Task: estimate the HSE06 result for CsTl2NbTe3Se (Cm, no. 8).
Answer: energy of mixing from CsTl2NbTe4 and CsTl2NbSe4 in the I-42m structure -2.327 meV/atom